compound	space group	system	method	remark	result
CaYAl2Si2	C2/m	-	r2SCAN	-	volume per atom 21.2 Å³ per atom
Be4Sn4P4Bi3Sb	P1	-	AM05	doubtful: it includes the strain energy of another functional's geometry	energy of mixing ΔE_mix (reference states: BeSnPBi and BeSnPSb, both in space group Cc) 1.114 meV per atom
(110) Zr3Fe2Ir surface	P4/mmm	4.5 Å film	HSE06	-	work function 3.87 eV
RuAl5	I4/mcm	Pd replacing Ru, 1 in 8	r2SCAN	-	substitution energy -0.17 eV
(11-20) BaOsF6 surface	R-3	7.5 Å film	HISS	-	CBM depth below vacuum 4.13 eV
Ni5Al3	Pbam	(100) surface, 12.4 Å film	r2SCAN	-	work function 4.44 eV
BaAu2Ga2	P4/nmm	In replacing Ga (4-fold site), 1 in 16	MACE-MPA-0 (machine-learned potential)	doubtful	substitution energy 0.10 eV
(11-20) InAlO3 surface	R3c	10.3 Å film	HSE06	-	VBM depth below vacuum 7.56 eV